Hf4NbZn5 in P4/mmm, (101) surface, 13.0 Å film | BEEF-vdW | density of states N(E) averaged over approximately E$_F$ ± 0.2 eV 0.783 states/eV per atom
Rh$_4$Co in C2/m | PBEsol+SOC | density of states N(E) averaged over approximately E$_F$ ± 0.2 eV 1.350 states/eV per atom | maximum spin magnetic moment on a single atom 1.580 μB | maximum absolute local orbital moment 0.077 μB
Zr$_5$Mo (101) in P4/mmm, film 6.4 angstroms in thickness | LDA | density of states N(E) averaged over approximately E$_F$ ± 0.2 eV 1.419 states/eV per atom
MnCu$_2$Zn$_6$ (010) in C2/m, film 7.6 angstroms in thickness | vdW-DF-cx (remark: not the ground state; doubtful) | density of states N(E) averaged over approximately E$_F$ ± 0.2 eV 0.450 states/eV per atom | spin polarisation near the Fermi level -39.81 %
SrAu$_2$Al$_2$ (100) in I4/mmm, film 8.6 angstroms in thickness | r²SCAN | density of states N(E) averaged over approximately E$_F$ ± 0.2 eV 0.590 states/eV per atom
WTi$_2$O$_6$ in P$\bar{3}$1m | GGA-PBEsol | density of states N(E) averaged over approximately E$_F$ ± 0.2 eV 0.531 states/eV per atom | spin polarisation near the Fermi level 42.90 % | Hill-averaged shear modulus G$_H$ 120.1 GPa | modulus of elasticity (Hill average) 310.8 GPa | second-order elastic constant C$_{11}$ 417.1 GPa | second-order elastic constant C$_{12}$ 180.9 GPa
Hf$_5$Ru$_4$Co (101) in P4/mmm, film 9.4 angstroms in thickness | r2SCAN+rVV10 | density of states N(E) averaged over approximately E$_F$ ± 0.2 eV 0.404 states/eV per atom
Ta$_2$Rh$_2$In, slab cut parallel to the (001) plane, slab thickness of about 8 Å, surface indexed in the ordered cell | rVV10 | density of states N(E) averaged over approximately E$_F$ ± 0.2 eV 1.245 states/eV per atom
Ti$_6$In$_2$N (111) in Fm$\bar{3}$m, film 9.5 angstroms in thickness | GGA-PBEsol | density of states N(E) averaged over approximately E$_F$ ± 0.2 eV 1.441 states/eV per atom
HfTi7N4 in Imm2, (010) surface, 10.4 Å film | HISS | density of states N(E) averaged over approximately E$_F$ ± 0.2 eV 0.330 states/eV per atom
SrCd$_2$ (110) in Imma, film 4.3 angstroms in thickness | r2SCAN+D3(BJ)-ATM (remark: doubtful) | density of states N(E) averaged over approximately E$_F$ ± 0.2 eV 0.465 states/eV per atom
Ta$_4$ZnGaC$_2$ (11$\bar{2}$0) in P$\bar{6}$m2, film 4.6 angstroms in thickness | GGA-PBEsol (remark: doubtful) | density of states N(E) averaged over approximately E$_F$ ± 0.2 eV 0.550 states/eV per atom
HfAuAl in P$\bar{6}$m2 | r²SCAN | density of states N(E) averaged over approximately E$_F$ ± 0.2 eV 0.434 states/eV per atom | mean Fermi speed 5.626 10⁵ m/s
TiMo$_2$ (110) in I4/mmm, film 4.4 angstroms in thickness | r2SCAN+SOC | density of states N(E) averaged over approximately E$_F$ ± 0.2 eV 1.501 states/eV per atom
NbMo2SSe5 in Cm | BEEF-vdW | density of states N(E) averaged over approximately E$_F$ ± 0.2 eV 0.382 states/eV per atom
Sc$_2$Cu$_2$Sn (100) in Cmmm, film 8.3 angstroms in thickness | HSE (remark: doubtful) | density of states N(E) averaged over approximately E$_F$ ± 0.2 eV 0.696 states/eV per atom
ScTi$_2$Sb in Cmcm | HSE | density of states N(E) averaged over approximately E$_F$ ± 0.2 eV 0.540 states/eV per atom
Mg$_5$PdAg$_4$, slab cut parallel to the (101) plane, ~13 Å slab cut parallel to {510} of the cubic parent structure, with Li occupying the outermost Ag sites | r²SCAN | density of states N(E) averaged over approximately E$_F$ ± 0.2 eV 0.309 states/eV per atom
Co$_2$AgAl$_4$ (11$\bar{2}$0) in R$\bar{3}$m, film 4.2 angstroms in thickness | r²SCAN | density of states N(E) averaged over approximately E$_F$ ± 0.2 eV 0.559 states/eV per atom | spin polarisation near the Fermi level 4.03 % | maximum spin magnetic moment on a single atom 1.706 μB
Mg$_4$IrRhGe$_2$ in P$\bar{6}$m2 | mTASK | density of states N(E) averaged over approximately E$_F$ ± 0.2 eV 0.251 states/eV per atom
Pt4CuSn in C2/m, (010) surface, 9.4 Å film | r2SCAN+SOC | density of states N(E) averaged over approximately E$_F$ ± 0.2 eV 0.627 states/eV per atom
Ca$_2$RhN$_2$ in I4/mmm | r²SCAN | density of states N(E) averaged over approximately E$_F$ ± 0.2 eV 0.676 states/eV per atom
YMnFeGe$_2$ (100) in I$\bar{4}$m2, film 5.8 angstroms in thickness | HSE | density of states N(E) averaged over approximately E$_F$ ± 0.2 eV 0.346 states/eV per atom | spin polarisation near the Fermi level 43.56 % | maximum spin magnetic moment on a single atom 4.013 μB
TaAl in P63/mmc, (11-20) surface, 8.7 Å film | r²SCAN (remark: doubtful) | density of states N(E) averaged over approximately E$_F$ ± 0.2 eV 0.622 states/eV per atom
ScHfGe4 in Amm2, (010) surface, 7.6 Å film | r2SCAN+SOC | density of states N(E) averaged over approximately E$_F$ ± 0.2 eV 0.626 states/eV per atom
Ag$_2$Al$_3$ in R$\bar{3}$m | r²SCAN | density of states N(E) averaged over approximately E$_F$ ± 0.2 eV 0.311 states/eV per atom
LaRu$_2$SiAs (100) in I4mm, film 12.6 angstroms in thickness | r²SCAN | density of states N(E) averaged over approximately E$_F$ ± 0.2 eV 0.436 states/eV per atom
Hf$_2$Ni$_4$ZnGa, slab cut parallel to the (10$\bar{1}$0) plane, ~10 Å thick, outermost Ni replaced by Co | r²SCAN (remark: doubtful) | density of states N(E) averaged over approximately E$_F$ ± 0.2 eV 0.585 states/eV per atom
Zr$_2$GaC (11$\bar{2}$0) in R$\bar{3}$m, film 9.9 angstroms in thickness | OFR2 | density of states N(E) averaged over approximately E$_F$ ± 0.2 eV 0.635 states/eV per atom
Pt$_5$Ni$_4$ in C2/m | mBEEF | density of states N(E) averaged over approximately E$_F$ ± 0.2 eV 0.841 states/eV per atom | spin polarisation near the Fermi level -39.16 % | maximum spin magnetic moment on a single atom 1.108 μB
MgZr$_2$Au$_3$ in P4/mmm | GGA-PBEsol | density of states N(E) averaged over approximately E$_F$ ± 0.2 eV 0.731 states/eV per atom
Cs$_3$PtO$_4$ in I4/mmm | GGA-PBEsol | density of states N(E) averaged over approximately E$_F$ ± 0.2 eV 1.432 states/eV per atom | Hill-averaged shear modulus G$_H$ 15.89 GPa | modulus of elasticity (Hill average) 41.22 GPa | second-order elastic constant C$_{11}$ 76.32 GPa | second-order elastic constant C$_{12}$ 37.42 GPa | second-order elastic constant C$_{13}$ 17.31 GPa